[r2SCAN] InGaZnO4 (amorphous, low density, 4.75 g/cm³), O atom (of a hydroxyl; neighbours Ga at 1.85 Å (which has 4 O), Zn at 1.93 Å (4 O); H at 1.014 Å; 1.01 Å from the defect) at interstitial H (charge -1; as a hydroxyl; nearest metals Ga at 2.3 Å, Zn at 2.5 Å, Ga at 2.7 Å, Ga at 2.8 Å and Zn at 3.0 Å) (remark: not checked against measurements; a learned potential made the glass; it may ionize in a larger cell; metals trap two of the electrons, and in HSE06 such forms are almost never as stable as charge +1; includes a lasting rearrangement of the glass; without the cell's charged background, about 0.2 eV higher per unit of positive charge; with the core hole its sign may differ): O 1s binding energy shift in the initial-state approximation, relative to the O mean in the pristine film = 0.24 eV, O 1s binding energy shift without final-state effects, relative to the same atom in the absence of the defect = 0.54 eV